Calculated properties

Compound, System, Theory, Remark, BE(Rh 3d5/2) relative to the Fermi edge with single-line experimental calibration [eV], Rh 3d5/2 CLS relative to the substrate component [eV]
bare Rh(111) surface, "surface Rh atom (bonded to 9 Rh, and to C of the adsorbate; 0.1 Å above the adsorbate-free surface's top heavy atom) beside intact adsorbed pyridine, coverage 1.01 per nm²", PBEsol ΔSCF on r²SCAN+rVV10 geometries, "its lab check passed, but had no case like this", 306.83, -0.39